First-principles data

Y3In3Ga2N8 in Pm / HSE06 / calculated largest energy gap near the Fermi level: 1.751 eV / calculated energy separation between the highest filled and lowest empty states: 1.751 eV
trigonal Mg2Al2Se3Te2 in P-3m1, #164, Al_Mg×, supercell of 36 atoms / rVV10 (remark: doubtful) / calculated largest energy gap near the Fermi level: 1.264 eV
Ca3Al2P4 in C2/c, Ga substituting for Al, 1 in 8 / DSH / calculated largest energy gap near the Fermi level: 2.145 eV / calculated energy separation between the highest filled and lowest empty states: 2.145 eV
Zn2SiO4 phase II, Be_Si, 1 out of 6 / DD-r2SCANH / calculated largest energy gap near the Fermi level: 2.651 eV / calculated energy separation between the highest filled and lowest empty states: 2.541 eV / total spin moment m_s of the cell: 2 Bohr magnetons / highest spin moment of any atom: 0.433 Bohr magnetons; vs measured: undoped Zn2SiO4 (willemite, R-3): band gap = 5.4 eV